DFT results

crystal, space group, system, functional, density of states within about 0.4 eV of the Fermi energy [states/eV per atom]
Au3Cu7Ga4, P-1, "neutral Au-on-Ga antisite (next to 4 Au and 6 Cu), 28-atom cell", r²SCAN+SOC, 0.285